Calculated properties

According to DFT (r2SCAN), AsNi8 (I4/mmm) has a max. atomic moment of 0.64 Bohr magnetons, a magnetization of 0.49 T, an absolute value of the spin polarization at EF of 55 % and a lowest energy among non-FM spin configurations, referenced to FM of 28 meV per magnetic atom.
At the DFT (r2SCAN) level, CaPtSi2 (Cmcm) shows an average volume per atom of 18.6 A^3/atom.
According to RPBE, the (001) facet of Hf4N4Nb (I4/m) (remark: on (001), nearest to Hf) has a RPBE energy barrier for dissociative chemisorption of N2(g) of 0.20 eV.
At the DFT (r2SCAN) level, SrHf(BO3)2 (R-3) shows a bulk elastic modulus of 112 GPa.
At the DFT (r2SCAN) level, V3Mo2O12 (Pbcn) shows a max. atomic moment of 0.56 Bohr magnetons, a magnetization of 0.13 T, an absolute value of the spin polarization at EF of 98 % and a lowest energy among non-FM spin configurations, referenced to FM of 22 meV per magnetic atom.
At the DFT (r2SCAN) level, the (110) surface of SrIr2Al9 (I41/amd) shows a workfunction of 3.78 eV.
At the RPBE level, the (001) facet of GeInPt5 (P4/mmm) (slab: large) shows a DFT (RPBE) adsorption energy for H* of -0.34 eV, a DFT (RPBE) adsorption energy for S* of -1.731 eV and a RPBE adsorption energy difference E_ads(H) − E_ads(S) of 1.39 eV.
At the r2SCAN+rVV10 level, LiZnP (F-43m) shows a bulk elastic modulus of 72 GPa.
At the G0W0 from r2SCAN level, Hg2Mg3Se5 (C2) shows a theoretical G₀W₀ quasiparticle band gap of 2.42 eV.
According to PBE0, of the electrons alone, at long wavelengths, F6In2Si (Fm-3m) has a refr. index of 1.611 and a birefringence Δn of 0.000.
At the DFT (PBEsol) level, D023 hafnium trialuminide shows a net spin moment of 0.00 Bohr magnetons per atom.
According to DFT (r2SCAN), a neutral O vacancy in AlB2BiO6 (R-3) has a change in total cell magnetization due to one vacancy of 0.00 Bohr magnetons.
At the hybrid DFT (HSE06) level, Li2Mo3S4 (P1) shows a theoretical direct band gap of 2.28 eV.
According to r2SCAN+rVV10, HfNi2Sb (P63/mmc) has an average volume per atom of 15.4 A^3/atom.
At the DFT (PBEsol) level, the (210) facet of B2IrMo2 (Pnnm) shows a workfunction of 4.46 eV.
At the the study of doping limits (r2SCAN, against HSE06's band edges) level, O4SnTi (Cmmm) shows an n-type dopability limit below the conduction-band minimum (CBM) of -0.312 eV and a p-type doping limit above the VBM of 1.11 eV.